Task: estimate the rev-vdW-DF2 result for Si2Cl6* dissociation to 2 SiCl3* on the Co/Si termination of CoSi2(110) (remark: this method missed its lab check; DFT didn't follow the whole path).
Answer: activation barrier from the adsorbed reactant 0.36 eV and energy of the transition state relative to the gas-phase reactant -0.22 eV

Q: What does r²SCAN+rVV10//rev-vdW-DF2 give for the reaction MoH2Cp2* → MoH2(cyclo[CCHCHCHCH])(Cp)* + H* on Mo(110) precovered with 1.7 (Cp) per nm² (periodic surface cell of 1.75 square nanometres) (remark: the same calculation in rev-vdW-DF2 missed its lab check on clean surfaces' barriers; an adsorbate's ring lies on the surface, and has nearly left its metal)?
A: The activation barrier from the adsorbed reactant is 1.00 eV.